Simulation summary

formula	space group	method	crystal density [g/cm³]	E_hull (compound itself excluded from the hull) [meV per atom]	E_coh [eV/atom]	DOS at the Fermi level [per eV per atom]
A15 V₃Rh	-	r2SCAN	7.94	-57	5.23	0.50
PbZrBr₂	P3̄m1, no. 164	r2SCAN+rVV10	7.00	79	4.07	0.26